* amorphous phase of In-Ga-Zn-O with 3:1:1 cation stoichiometry, H atom (neighbours Ga at 1.86 Å (which has 4 O), In at 2.29 Å (5 O); nearest O at 2.54 and 2.61 Å) at an O vacancy holding one H (charge +1; as H on metal; the missing O was bonded to 3 In and 1 Ga; nearest metals Ga at 2.0 Å, In at 2.3 Å, In at 2.4 Å, In at 2.5 Å and In at 2.9 Å): DFT (r2SCAN) (remark: such values missed their lab check, which had only other elements; a learned potential made the glass) ²H quadrupolar coupling constant (C_Q) 0.016 MHz, electric-field-gradient (EFG) asymmetry η 0.32
* reaction RhO(EtCp)* → RhO* + (EtCp)* on Rh(211): optB88-vdW//rev-vdW-DF2 (remark: the same calculation in rev-vdW-DF2 missed its lab check; a bond is so stretched that an adsorbate may be little more than its pieces; the saddle has no imaginary mode on a rigid slab; the barrier may be far too high, as the path may not begin at the reactant's lowest pose) reaction barrier measured from the adsorbed reactant 0.34 eV
* aqueous [Ga(C4H4O4)(H2O)5]⁺, octahedral, singlet, ligand bound by 1 carboxyl O; ligand, in any protonation state: succinate: ωB97M-V/SMD//B3LYP-D4 with no outer waters HOMO level -10.090 eV, LUMO level (possibly a diffuse orbital) 0.367 eV, gas-to-solution transfer energy (continuum solvent model) -488.3 kJ mol⁻¹, total dipole moment (COM origin) 22.16 D
* interstitial boron within the layer of free-standing single-layer 2H-WS2: dielectric-dependent range-separated hybrid r2SCAN (remark: the same atoms are lower as another defect; such values missed their lab check) (0/+1) defect level above the top of the valence band 1.52 eV, (0/+1) defect level below the bottom of the conduction band 1.40 eV, defect level ε(+1/0) with respect to the vacuum level -4.91 eV, (-1/0) defect level above the top of the valence band 2.06 eV, (-1/0) defect level below the bottom of the conduction band 0.87 eV, defect level ε(0/-1) with respect to the vacuum level -4.37 eV
* HfN (hafnium nitride) [Fm-3m, No. 225], substitutional lithium impurity at the hafnium site (LiHf), chemical potentials bounded by the elemental phases or spontaneous vacancy formation, competing compounds not considered: RPBE on r2SCAN geometries (remark: not checked against measurements) Li impurity formation energy in the Hf-rich limit, referenced to bulk Li -0.33 eV, Li impurity formation energy in the N-rich limit, referenced to bulk Li -1.09 eV
* amorphous phase of In-Ga-Zn-O with 1:2:1 cation stoichiometry, O atom (bonded to 1 In and 2 Ga; 2.51 Å from the defect) at interstitial H (charge -1; as H on metal; nearest metals In at 1.8 Å, Ga at 2.2 Å, Ga at 2.7 Å, Zn at 3.1 Å and In at 3.1 Å): LAK on r2SCAN geometries (remark: such values missed their lab check; a learned potential made the glass; usually not the lowest form at this charge) NQCC C_Q for ¹⁷O 4.24 MHz
* free-standing (101) slab of polar orthorhombic (Pca21) Hf0.5Zr0.5O2 with 8 cation layers, polarization along c, alternating Hf and Zr planes, 3 O replaced by NH per 37 Å² cell on each surface: r2SCAN on r2SCAN+rVV10 geometries (remark: not checked against measurements) E_rel of the parent crystal (reference: bulk monoclinic P21/c) 54.6 meV per cation
* wurtzite AlN doped with 8.33% B on the cation sites, (0001) film with εxx = εyy = -3% in the film plane, one Al44B4N48 SQS supercell, all dipoles reversed together via the layered hexagonal structure: r2SCAN+rVV10 volume per cation at the transition state 19.08 Å³, c/a at the transition state 1.683, calculated bandgap (at the transition state) 4.37 eV